Simulation summary

[PBEsol ΔSCF on r2SCAN geometries] monoclinic hafnium oxide (P2₁/c), Al at the Hf position complexed with an O monovacancy, charge -1, on the O site with 4 Hf at 2.14 to 2.25 Å, atom: Hf with 6 O at 2.06 to 2.24 Å, 2.1 Å from the defect (remark: such values missed their lab check, which had only other elements; the frozen core may make Hf's shifts 10 to 20% too large): binding-energy shift of the Hf 4f photoemission peak from its position in the defect-free material = -0.84 eV
[r2SCAN ΔSCF] zircon-type hafnium silicate, Y at the Hf position, charge -1, atom: Hf with 8 O at 2.09 to 2.33 Å, 3.6 Å from the defect (remark: such values missed their lab check, which had only other elements; the frozen core may make Hf's shifts 10 to 20% too large): binding-energy shift of the Hf 4f photoemission peak from its position in the defect-free material = -0.33 eV, initial-state Hf 4f binding-energy shift with respect to the pristine crystal = -0.34 eV, final-state contribution to the Hf 4f core-level shift relative to the perfect crystal = 0.01 eV